Computed values

| crystal | system | functional | remark | result |
|---|---|---|---|---|
| an O vacancy holding one H in amorphous In-Sn oxide (In:Sn = 1:1) | mean over sites | HSE06 | a learned potential made the glass; not checked against measurements; the RPA puts such levels lower in energy; some of its traps are shallow in r2SCAN, and may ionise in a larger cell; leaves out sites that trap nothing; at some sites another trap is over 1 eV lower | (+1/-1) level's depth below the conduction band minimum -0.85 eV; (+1/-1) charge transition level below the conduction band minimum, after any downhill hop in each charge state -1.24 eV |
| substitutional hydrogen on an oxygen site, H_O, in amorphous indium gallium magnesium oxide (In:Ga:Mg = 1:1:1) | averaged across sites | DD-PBE0 | a learned potential made the glass; not checked against measurements; some of its traps are shallow in r2SCAN, and may ionise in a larger cell | (+1/-1) level's depth below the conduction band minimum 0.18 eV; (+1/-1) charge transition level below the conduction band minimum, after any downhill hop in each charge state 0.06 eV |
| missing oxygen atom in amorphous In-Ga-Zn oxide with In, Ga and Zn in the atomic ratio 2:1:1 | simulation cell of 171 atoms, sample ID 2 | HISS | a learned potential made the glass; not checked against measurements | thermodynamic (+2/0) level measured downwards from the conduction band minimum, with the site optimized separately for each charge state -0.16 eV |
| interstitially incorporated O2 molecule in amorphous gallium-zinc oxide (Ga:Zn molar ratio of 1:2) | average over sites adjacent to voids | HSE06 (relaxed in HSE06) | a learned potential made the glass; not checked against measurements, and a related check on crystals missed | (0/-2) level's depth below the conduction band minimum 0.72 eV; (0/-1) level's depth below the conduction band minimum 0.75 eV; (-1/-2) level's depth below the conduction band minimum 0.69 eV |
| interstitial oxygen in amorphous indium gallium zinc oxide (In:Ga:Zn = 3:1:2) | where the defect of charge 0 is a peroxide species, first O coordinated to Zn at 1.99 Å and In at 2.29 and 2.36 Å, second to In at 2.15 and 2.48 Å | DD-PBE0 | a learned potential made the glass; not checked against measurements, and a related check on crystals missed; one site in one model | (0/-2) level's depth below the conduction band minimum 1.20 eV; (0/-2) level relative to the valence band maximum 1.80 eV |
| interstitial hydrogen in amorphous gallium zinc oxide (Ga:Zn = 1:5) | simulation cell of 150 atoms, sample ID 2 | r²SCAN | a learned potential made the glass; not checked against measurements; the RPA puts such levels lower in energy | position of the (+1/-1) defect level below the bottom of the conduction band (energetically most favourable site for each charge, hydride centres only at -1) -0.75 eV; thermodynamic (+1/-1) level measured downwards from the conduction band minimum, with the site optimized separately for each charge state -0.75 eV |
| interstitial hydrogen in amorphous indium silicon zinc oxide (In:Si:Zn = 3:1:2) | simulation cell of 145 atoms, sample ID 6 | r²SCAN | a learned potential made the glass; not checked against measurements; the RPA puts such levels lower in energy | position of the (+1/-1) defect level below the bottom of the conduction band (energetically most favourable site for each charge, hydride centres only at -1) -0.85 eV; thermodynamic (+1/-1) level measured downwards from the conduction band minimum, with the site optimized separately for each charge state -0.52 eV |
| interstitial hydrogen in amorphous indium gallium tin oxide (In:Ga:Sn = 4:1:1) | simulation cell of 155 atoms, sample ID 6 | r²SCAN | a learned potential made the glass; not checked against measurements; the RPA puts such levels lower in energy | position of the (+1/-1) defect level below the bottom of the conduction band (energetically most favourable site for each charge, hydride centres only at -1) -1.48 eV |
| O at an interstitial site in amorphous InGaZnO4 formed by cooling at 270 K/ps | site that relaxes to a peroxide ion in charge state 0, with one O bonded to two Ga at 1.98 and 2.12 Å and the second O to two In at 2.09 and 2.22 Å | HSE06 | a learned potential made the glass; not checked against measurements, and a related check on crystals missed; a single hole may be bound too weakly; one site in one model; includes a lasting rearrangement of the glass; a lower form of another sort isn't counted | (-1/-2) level's depth below the conduction band minimum 1.91 eV; (-1/-2) level relative to the valence band maximum 0.42 eV |
| interstitial oxygen in amorphous indium zinc oxide (In:Zn = 2:1) | at a site where it rests at charge 0 as a peroxide ion, with O bonded to In at 2.16 Å, In at 2.36 Å, In at 2.43 Å, In at 2.57 Å, and O bonded to In at 2.20 Å, In at 2.31 Å | r²SCAN | a learned potential made the glass; not checked against measurements, and a related check on crystals missed; a single hole may be bound too weakly; one site in one model; a lower form of another sort isn't counted | (-1/-2) level's depth below the conduction band minimum 0.77 eV; (-1/-2) level relative to the valence band maximum 0.05 eV |
| F dopant at the O site of amorphous Ga-Zn-O with cation ratio Ga:Zn = 5:1 | at an O site with original Ga–O bond lengths of 1.82, 1.84 and 1.95 Å | r²SCAN | a learned potential made the glass; not checked against measurements; one site in one model; one of its charges may have a lower form; may include the glass's own relaxation; the ion has left its site, so it's more like an interstitial near a neutral vacancy; includes a lasting rearrangement of the glass | (+1/-1) level's depth below the conduction band minimum -0.54 eV |
| interstitial hydrogen in amorphous indium tin oxide (In:Sn = 5:1) | simulation cell of 155 atoms, sample ID 1 | HSE06 (relaxed in HSE06) | a learned potential made the glass; not checked against measurements; the RPA puts such levels lower in energy | position of the (+1/-1) defect level below the bottom of the conduction band (energetically most favourable site for each charge, hydride centres only at -1) -1.48 eV; thermodynamic (+1/-1) level measured downwards from the conduction band minimum, with the site optimized separately for each charge state -1.17 eV |